Calculated properties

With N12, we obtain for BaLaAu$_{2}$Sn$_{2}$ (11$\bar{2}$0) [No. 164] (9.6 Å thick layer) (remark: doubtful: it includes the strain energy of another functional's geometry) a surface energy of 0.75 J/m2.

With GGA-PBEsol, we obtain for ordered WSi$_{1.5}$Ge$_{0.5}$ (010) [No. 38] (9.1 Å thick layer) a work function of 4.48 eV.

With GGA-PBEsol, we obtain for Co$_{8}$Si (110) [No. 139] (15.6 Å thick layer) a surface energy of 3.13 J/m2.

With vdW-DF3-opt1, we obtain for a film, in (100) orientation, of KAgF$_{5}$ (thickness: approx. 13 Å, indexing: ordered cell, substitution: Br for outermost F) a density of states within about 0.2 eV of the Fermi level of 0.375 states/eV per atom.

With rev-vdW-DF2, we obtain for As$_{2}$Te$_{2}$S [No. 12] an energy of mixing from As2Te3 and As2S3 in the C2/m structure of 41.56 meV/atom.

Calculations on a (10-10) film of TiPdIn (about 8 Å thick, with Zn for the outermost In) with HSE06 yield a calculated band gap of 0.00 eV.

With GGA-PBEsol, we obtain for Ba$_{4}$HfSnRu$_{2}$O$_{12}$ [No. 166] a net magnetic moment of 0.20 μB/atom.

With MACE-MPA-0 (machine-learned potential), we obtain for CsIBr$_{2}$ [No. 166] an elastic constant C44 of 2.58 GPa, a Poisson's ratio (Hill average) of 0.348, a longitudinal speed of sound in a polycrystal of 1.989 km/s, a transverse speed of sound in a polycrystal of 0.962 km/s and an elastic Debye temperature of 92.00 K.

With PBEsol+DMFT, we obtain for Sc3CoAl3Sn2 [P-62m] a calculated band gap of 0.00 eV.

Calculations on a neutral Mg-on-Pd antisite (next to 8 Mg and 6 Pd) in Mg3HfPd4 [P4/mmm] (32-atom cell) with LDA yield a density of states within about 0.4 eV of the Fermi level of 0.477 states/eV per atom.

Calculations on a Ni$_\text{Fe}$ center in NbFeRh$_{6}$ [No. 123] (substitution level 1/4) with r²SCAN yield a density of states within about 0.4 eV of the Fermi level of 0.834 states/eV per atom, a spin polarisation near the Fermi level of -3.66 %, a net spin moment of the cell of 13.79 μB and a largest spin moment on one atom of 3.452 μB.

Calculations on Au$_{2}$CuSn$_{4}$ (001) [No. 12] (11.7 Å thick layer) with HSE12 (remark: doubtful: it includes the strain energy of another functional's geometry) yield a surface energy of 0.57 J/m2.